Calculated properties

Q: What does HISS give for Cu$_2$MgNb (Fm$\bar{3}$m, cubic)?
A: The incompressibility is 130 GPa.

Q: What does HSE06+D3 give for Al$_2$C$_6$Cl$_{10}$N$_2$S$_4$ (P$\bar{1}$, triclinic)?
A: The calculated direct band gap is 1.510 eV.

Task: estimate the r2SCAN meta-GGA result for CInYb$_3$ (Pm$\bar{3}$m, cubic) (remark: doubtful: two programs disagree under PBEsol).
Answer: unit-cell edge length a 4.977 Å and mean NN distance 2.695 Å

Q: What does r2SCAN+D3(BJ) give for Al$_5$As$_5$InN (P3m1, trigonal)?
A: The cell volume per atom is 21 Å³ per atom.

Task: estimate the r2SCAN+D3(BJ) result for 1T-NbS$_2$ (pressurized to 1 GPa).
Answer: relative change in volume ΔV/V$_0$ -2.278 %

Q: What does WC give for As$_5$BGa$_3$In (R3m, rhombohedral) (pressurized to 2 GPa)?
A: The DOS within ~0.2 eV of E$_F$ is 0.029 states/eV per atom.

Task: estimate the r2SCAN meta-GGA result for Cu$_5$Mo (Cmmm, orthorhombic).
Answer: E$_f$ 0.3 eV per atom

Task: estimate the r2SCAN meta-GGA result for Ag$_{15}$Pt (P$\bar{6}$m2, hexagonal).
Answer: DOS within ~0.4 eV of E$_F$ 0.282 states/eV per atom

Q: What does AM05 give for AgAl$_5$Ni$_2$ (Imm2, orthorhombic)?
A: The DOS within ~0.2 eV of E$_F$ is 0.425 states/eV per atom.

Task: estimate the LDA (VWN) result for AlCo$_4$Ni$_3$ (P4/mmm, tetragonal).
Answer: calculated bandgap 0.0 eV

Q: What does HSE12s give for Al$_4$CeGa$_2$Ir (P4/mmm, tetragonal)?
A: The calculated bandgap is 0.0 eV.

Q: What does rVV10 give for H$_4$Si (I$\bar{4}$3m, cubic)?
A: The calculated bandgap is 6.5 eV.

Task: estimate the HSE06 hybrid DFT result for Hg$_4$PbTe$_5$ (I$\bar{4}$m2, tetragonal).
Answer: calculated direct band gap 0.554 eV

Q: What does LAK give for MgSc$_3$Se (Cmmm, orthorhombic) (remark: doubtful: it includes the strain energy of another functional's geometry)?
A: The E$_f$ is -0.4 eV per atom.

Task: estimate the DD-PBE0+SOC result for BrC$_5$F$_2$I$_2$N (P2$_1$/c, monoclinic) (using the C$_5$H$_2$BrI$_2$N cell parameters).
Answer: calculated bandgap 4.3 eV

Q: What does HSE06 hybrid DFT give for AlAuLa (C2/m, monoclinic)?
A: The DOS within ~0.2 eV of E$_F$ is 0.474 states/eV per atom.